First-principles data

PBEsol run on Co3NiAg2Al6 (space group I4mm) finished: Co2AgAl3–Ni2AgAl3 mixing energy (P4/mmm endmembers as reference) = 6.417 meV/atom, Poisson's ratio (Voigt–Reuss–Hill average) = 0.312, polycrystalline P-wave velocity = 5.952 km s⁻¹, vt (polycrystal) = 3.111 km s⁻¹, ΘD (elastic) = 441.9 K